Crystal, System, Theory, Remark, Shortest Cu-Cu bond distance [Å], Maximum bond distance r_max(Cu–Cu) [Å], Surface–adsorbate Cu–B bond length [Å]
pristine Cu(111), "surface Cu atom (bonded to 9 Cu, and to B of the adsorbate; 0.1 Å above the adsorbate-free surface's top heavy atom; one of 3 alike) beside reacted BBr3 (split into BBr2 (on Cu) and Br (on Cu)), areal coverage of 1.14 per square nanometer", r2SCAN+rVV10, other products may be lower, 2.48, 2.57, 2.16